BaCa2MgSe4 in Cmcm by MS1 (remark: doubtful: it includes the strain energy of another functional's geometry) -> formation energy from the elements -1.9 eV/atom
monoclinic WZrPdSe6 in Cm by r²SCAN+D3(BJ) -> formation energy from the elements -0.7 eV/atom
Y3ZnN in Cmcm by SevenNet-0 (machine-learned potential) -> formation energy from the elements -0.9 eV/atom
monoclinic TiZr2N2 in C2/m by SevenNet-l3i5 (machine-learned potential) -> formation energy from the elements -1.5 eV/atom
monoclinic Cd9Al3Mn2 in C2 by PET-OMat-S (machine-learned potential) -> formation energy from the elements 0.1 eV/atom
V5Cr in P63/mmc by r²SCAN+rVV10 -> formation energy from the elements 0.1 eV/atom
Y4Au4SiGe3 in Cm by r²SCAN -> formation energy from the elements -0.9 eV/atom
tetragonal CoCaSb2 in P4/nmm by vdW-DF (remark: doubtful: it includes the strain energy of another functional's geometry) -> formation energy from the elements -0.4 eV/atom